DFT results

## entrance complex for the TaF4 + SiH3F abstraction channel of the gas-phase TaF5 + SiH3 reaction, doublet
PBE0-D3(BJ)//ωB97X-D3(BJ) results
remark: not checked against measurements; strong spin-orbit coupling is left out
enthalpy at 298 K relative to the separated reactants: -23.3 kJ/mol

## the reaction TiI4* + SiH3* → TiI3* + SiH3I* on Si/Ti-terminated C54-TiSi2(131) (axes a < b < c)
rev-vdW-DF2 results
remark: the saddle has no imaginary mode on a rigid slab
Ti-I distance in the transition state (breaking bond): 3.04 Å
I-Si distance in the transition state (forming bond): 3.00 Å
net Bader charge on the adsorbate in the transition state: -0.90 e
zero-point correction to the forward barrier: 0.03 eV

## 4-atom Al cluster on the bare m-HfO2(-111) surface, lowest form found, unreacted with the surface
rev-vdW-DF2 results
remark: the same calculation in r2SCAN+rVV10 missed its lab check; rests on an intact structure that is metastable against reacting with the surface
binding energy per atom against isolated adatoms (positive if bound): 0.44 eV
energy to detach one atom as an isolated adatom: 0.89 eV

## OH-terminated amorphous Al2O3 (7.2 OH nm⁻²), MoO2Cl2 adsorbed on a full inhibitor layer of hexamethyldisilazane (bound by SiMe3(NHSiMe3) + H* → SiC3H9* + SiC3H11N; 2.7 per nm²), 1.11 nm² cell
ωB97M-V//r2SCAN+rVV10 results
remark: not checked against measurements; one patch of a glass that a learned potential made; the slab has a lower form
molecular adsorption energy (negative if bound): -0.62 eV

## gas-phase reaction MoO2Cl2 + C6H5OH → MoO(OC6H5)(OH)Cl2, second reactant: a molecular model of a phenolic hydroxyl; surface modeled: an oxidised carbon mask, or a resist
PW6B95-D3(BJ)//ωB97X-D3(BJ) results
remark: not checked against measurements
activation enthalpy at 298 K (from separated reactants, singlet path): 68.7 kJ/mol

## CH3CHCHC(CH3)O adsorbate on RuAl(100), Al-terminated
detailed balance with unit sticking on RPBE//rev-vdW-DF2 results
remark: the same calculation in rev-vdW-DF2 missed its lab check on binding energies
log10 of the desorption rate constant in s⁻¹ (200 °C): 2.4
log10 of the desorption rate constant in s⁻¹ (300 °C): 5.3
log10 of the desorption rate constant in s⁻¹ (400 °C): 7.3

## MgO, hydrogen–vacancy defect pair (H_i–V_Mg), charge -1, atom: O with 5 Mg at 1.99 to 2.05 Å, 2.2 Å from the defect
r²SCAN results
Bader charge of O (ground state): -1.64 e
change in the Bader charge of O (from the perfect crystal): 0.03 e

## gas-phase reaction SbCl → Sb + Cl
CCSD(T)//PBE0-D3(BJ) results
bond dissociation enthalpy at 298 K: 287.5 kJ/mol